Simulation summary

compound & symmetry & case & functional & remark & result \\
\hline
Hf$_{3}$TiFe$_{8}$ & R3m, #160 & - & PET-OMat-S (machine-learned potential) & - & elastic constant C$_{44}$ 61.67 GPa; Hill-averaged Poisson ratio 0.255; longitudinal sound speed in the polycrystalline material 4.417 km/s; transverse wave speed c$_{T}$ in a polycrystalline solid 2.535 km/s; θ$_{D}$ from elastic constants 350.3 K \\
WNi$_{4}$Al & F$\bar{4}$3m, #216 & at the lattice parameters of WMn$_{4}$Al & DFT (PBEsol) & - & elastic constant C$_{44}$ 112.5 GPa; Hill-averaged Poisson ratio 0.322; longitudinal sound speed in the polycrystalline material 5.841 km/s; transverse wave speed c$_{T}$ in a polycrystalline solid 2.995 km/s; θ$_{D}$ from elastic constants 438.2 K \\
AgTi$_{4}$ & R$\bar{3}$m, #166 & - & EAM (force field) & - & elastic constant C$_{44}$ 26.40 GPa; Hill-averaged Poisson ratio 0.352; longitudinal sound speed in the polycrystalline material 5.017 km/s; transverse wave speed c$_{T}$ in a polycrystalline solid 2.396 km/s; θ$_{D}$ from elastic constants 306.9 K \\
SrMg$_{4}$Ge$_{3}$ & P4/mmm, #123 & - & SevenNet-0 (machine-learned potential) & - & elastic constant C$_{44}$ 18.85 GPa; Hill-averaged Poisson ratio 0.324; longitudinal sound speed in the polycrystalline material 4.460 km/s; transverse wave speed c$_{T}$ in a polycrystalline solid 2.277 km/s; θ$_{D}$ from elastic constants 266.9 K \\
CrMnAl$_{2}$ & P4/mmm, #123 & - & HSEsol & doubtful & elastic constant C$_{44}$ 96.46 GPa; Hill-averaged Poisson ratio 0.246; longitudinal sound speed in the polycrystalline material 5.533 km/s; transverse wave speed c$_{T}$ in a polycrystalline solid 3.211 km/s; θ$_{D}$ from elastic constants 431.7 K \\
SnPb$_{2}$Si$_{13}$ & P$\bar{4}$2m, #111 & at the lattice parameters of SnGe$_{2}$Si$_{13}$ & r2SCAN meta-GGA & - & elastic constant C$_{44}$ 63.51 GPa; Hill-averaged Poisson ratio 0.294; longitudinal sound speed in the polycrystalline material 6.373 km/s; transverse wave speed c$_{T}$ in a polycrystalline solid 3.443 km/s; θ$_{D}$ from elastic constants 413.5 K \\
Ca$_{8}$InN$_{4}$ & R$\bar{3}$m, #166 & - & PET-OMat-S (machine-learned potential) & - & elastic constant C$_{44}$ 3.17 GPa; Hill-averaged Poisson ratio 0.303 \\
Ir$_{2}$CoCuAl$_{2}$ & P4mm, #99 & - & PET-OMat-S (machine-learned potential) & - & elastic constant C$_{44}$ 127.5 GPa; Hill-averaged Poisson ratio 0.287; longitudinal sound speed in the polycrystalline material 5.299 km/s; transverse wave speed c$_{T}$ in a polycrystalline solid 2.894 km/s; θ$_{D}$ from elastic constants 409.6 K \\
NbRu5Ge4 & P4/mmm & - & PET-OMat-S (machine-learned potential) & - & elastic constant C$_{44}$ 46.55 GPa; Hill-averaged Poisson ratio 0.351; longitudinal sound speed in the polycrystalline material 5.416 km/s; transverse wave speed c$_{T}$ in a polycrystalline solid 2.595 km/s; θ$_{D}$ from elastic constants 357.2 K \\
VWMn4 & P-3m1 & - & MACE-MPA-0 (machine-learned potential) & - & elastic constant C$_{44}$ 84.25 GPa; Hill-averaged Poisson ratio 0.324; longitudinal sound speed in the polycrystalline material 5.688 km/s; transverse wave speed c$_{T}$ in a polycrystalline solid 2.902 km/s; θ$_{D}$ from elastic constants 420.9 K \\
In$_{2}$GaPSb$_{2}$ & I$\bar{4}$m2, #119 & - & DFT (PBEsol) & - & elastic constant C$_{44}$ 34.45 GPa; Hill-averaged Poisson ratio 0.281; Vickers hardness (empirical model) 4.038 GPa; longitudinal sound speed in the polycrystalline material 4.028 km/s; transverse wave speed c$_{T}$ in a polycrystalline solid 2.224 km/s; θ$_{D}$ from elastic constants 239.1 K \\
NbTiCSi & R3m & - & PET-MAD-S 1.6 (machine-learned potential) & - & elastic constant C$_{44}$ 116.5 GPa; Hill-averaged Poisson ratio 0.249; longitudinal sound speed in the polycrystalline material 7.470 km/s; transverse wave speed c$_{T}$ in a polycrystalline solid 4.319 km/s; θ$_{D}$ from elastic constants 600.1 K \\
Sc3Au2Ga & P4/mmm & - & SevenNet-l3i5 (machine-learned potential) & - & elastic constant C$_{44}$ 31.35 GPa; Hill-averaged Poisson ratio 0.396; longitudinal sound speed in the polycrystalline material 3.897 km/s; transverse wave speed c$_{T}$ in a polycrystalline solid 1.619 km/s; θ$_{D}$ from elastic constants 202.0 K \\
SrGdF$_{5}$ & P4/mmm, #123 & - & SevenNet-0+D3(BJ) (machine-learned potential) & - & elastic constant C$_{44}$ 47.47 GPa; Hill-averaged Poisson ratio 0.290; longitudinal sound speed in the polycrystalline material 4.894 km/s; transverse wave speed c$_{T}$ in a polycrystalline solid 2.659 km/s; θ$_{D}$ from elastic constants 370.4 K \\
KAlSe$_{2}$ & I$\bar{4}$2d, #122 & - & DFT (PBEsol) & - & elastic constant C$_{44}$ 14.04 GPa; Voigt–Reuss–Hill shear modulus 7.17 GPa; Hill-averaged Young's modulus 19.76 GPa; Hill-averaged Poisson ratio 0.378; longitudinal sound speed in the polycrystalline material 3.325 km/s; transverse wave speed c$_{T}$ in a polycrystalline solid 1.474 km/s \\
CoCuAs & P4/nmm, #129 & - & DFT (PBEsol) & - & elastic constant C$_{44}$ -6.40 GPa; highest spin magnetic moment among all atomic sites 0.129 μ_B \\
HfZrAsP & P-6m2 & - & PET-MAD-S 1.6 (machine-learned potential) & - & elastic constant C$_{44}$ 120.6 GPa; Hill-averaged Poisson ratio 0.245; longitudinal sound speed in the polycrystalline material 5.319 km/s; transverse wave speed c$_{T}$ in a polycrystalline solid 3.090 km/s; θ$_{D}$ from elastic constants 382.2 K \\
Cd5HgS5Te & P3m1 & - & Stillinger-Weber (force field) & - & elastic constant C$_{44}$ 30.33 GPa; Hill-averaged Poisson ratio 0.267; longitudinal sound speed in the polycrystalline material 4.330 km/s; transverse wave speed c$_{T}$ in a polycrystalline solid 2.442 km/s; θ$_{D}$ from elastic constants 272.2 K \\
Fe$_{2}$Sn & P$\bar{3}$m1, #164 & - & PET-OMat-S (machine-learned potential) & - & elastic constant C$_{44}$ 27.14 GPa; Hill-averaged Poisson ratio 0.344; longitudinal sound speed in the polycrystalline material 3.879 km/s; transverse wave speed c$_{T}$ in a polycrystalline solid 1.892 km/s; θ$_{D}$ from elastic constants 260.0 K \\
LaRhP & P6$_{3}$/mmc, #194 & - & PET-OMAD-S (machine-learned potential) & - & elastic constant C$_{44}$ 29.36 GPa; Hill-averaged Poisson ratio 0.403; longitudinal sound speed in the polycrystalline material 4.422 km/s; transverse wave speed c$_{T}$ in a polycrystalline solid 1.786 km/s; θ$_{D}$ from elastic constants 221.8 K \\
CdHg2Zn2Se5 & R3m & - & DFT (PBEsol) & - & elastic constant C$_{44}$ 15.64 GPa; Hill-averaged Poisson ratio 0.353; longitudinal sound speed in the polycrystalline material 3.446 km/s; transverse wave speed c$_{T}$ in a polycrystalline solid 1.641 km/s; θ$_{D}$ from elastic constants 185.4 K \\
Ga$_{4}$Al$_{3}$P$_{3}$Sb$_{4}$ & R3m, #160 & - & SevenNet-0 (machine-learned potential) & - & elastic constant C$_{44}$ 12.21 GPa; Hill-averaged Poisson ratio 0.342; Vickers hardness (empirical model) 2.540 GPa; longitudinal sound speed in the polycrystalline material 4.018 km/s; transverse wave speed c$_{T}$ in a polycrystalline solid 1.972 km/s; θ$_{D}$ from elastic constants 223.2 K \\
RhCu$_{3}$Al$_{4}$ & P4/mmm, #123 & - & MACE-MPA-0 (machine-learned potential) & - & elastic constant C$_{44}$ 81.15 GPa; Hill-averaged Poisson ratio 0.358 \\
Fe$_{5}$PtNi$_{2}$ & I4/mmm, #139 & - & PET-OMat-S (machine-learned potential) & - & elastic constant C$_{44}$ 83.46 GPa; Hill-averaged Poisson ratio 0.337 \\
PtAg15 & P-6m2 & - & GFN1-xTB (tight binding) & - & elastic constant C$_{44}$ 22.60 GPa; Hill-averaged Poisson ratio 0.402; longitudinal sound speed in the polycrystalline material 3.894 km/s; transverse wave speed c$_{T}$ in a polycrystalline solid 1.577 km/s; θ$_{D}$ from elastic constants 199.9 K \\
beta1-UK$_{2}$F$_{6}$ & - & - & PET-OMat-S (machine-learned potential) & - & elastic constant C$_{44}$ 13.20 GPa; Hill-averaged Poisson ratio 0.322; longitudinal sound speed in the polycrystalline material 3.744 km/s; transverse wave speed c$_{T}$ in a polycrystalline solid 1.917 km/s; θ$_{D}$ from elastic constants 253.4 K \\
Ti$_{2}$MoPt & P4/mmm, #123 & - & MACE-MPA-0 (machine-learned potential) & - & elastic constant C$_{44}$ 54.24 GPa; Hill-averaged Poisson ratio 0.333; longitudinal sound speed in the polycrystalline material 5.095 km/s; transverse wave speed c$_{T}$ in a polycrystalline solid 2.548 km/s; θ$_{D}$ from elastic constants 339.4 K \\
Mn$_{3}$Ni$_{2}$Cu & P3m1, #156 & - & PET-OMat-S (machine-learned potential) & - & elastic constant C$_{44}$ 71.04 GPa; Hill-averaged Poisson ratio 0.283; longitudinal sound speed in the polycrystalline material 5.733 km/s; transverse wave speed c$_{T}$ in a polycrystalline solid 3.153 km/s; θ$_{D}$ from elastic constants 471.8 K \\
YMnPtP2 & I-4m2 & - & MACE-MPA-0 (machine-learned potential) & - & elastic constant C$_{44}$ 48.73 GPa; Hill-averaged Poisson ratio 0.306; longitudinal sound speed in the polycrystalline material 4.899 km/s; transverse wave speed c$_{T}$ in a polycrystalline solid 2.592 km/s; θ$_{D}$ from elastic constants 346.4 K \\
MgAg$_{2}$SnSe$_{4}$ & I$\bar{4}$2m, #121 & - & PET-OMat-S (machine-learned potential) & - & elastic constant C$_{44}$ 19.31 GPa; Hill-averaged Poisson ratio 0.359; longitudinal sound speed in the polycrystalline material 3.528 km/s; transverse wave speed c$_{T}$ in a polycrystalline solid 1.653 km/s; θ$_{D}$ from elastic constants 182.1 K \\
Ca3PbSe4 & P4/mmm & - & MACE-MPA-0 (machine-learned potential) & - & elastic constant C$_{44}$ 22.04 GPa; Hill-averaged Poisson ratio 0.251; longitudinal sound speed in the polycrystalline material 4.224 km/s; transverse wave speed c$_{T}$ in a polycrystalline solid 2.435 km/s; θ$_{D}$ from elastic constants 266.2 K \\
CdZn$_{2}$O$_{3}$ & P3m1, #156 & - & DFT (PBEsol) & - & elastic constant C$_{44}$ 15.14 GPa; Hill-averaged Poisson ratio 0.405; longitudinal sound speed in the polycrystalline material 5.102 km/s; transverse wave speed c$_{T}$ in a polycrystalline solid 2.040 km/s; θ$_{D}$ from elastic constants 291.3 K \\